Computed values

orthorhombic HAuO$_{2}$ (No. 62), at 10 GPa | r2SCAN (remark: doubtful) | enthalpy relative to the Pmn21 phase -110.8 meV per atom